Compound	Symmetry	Functional	Remark	Volume [Å3/atom]
Zn₄CdMgO₆	P2/m	r2SCAN	-	10
ordered Sc₀.₅Ga₀.₅N	C2/m	PBE	-	11
Al₂ScN₃	Cmc2₁	PET-MAD-S 1.6 (machine-learned potential)	-	12
Co₃Ti₃GeSi₂	P6̄2m	SCAN	doubtful	13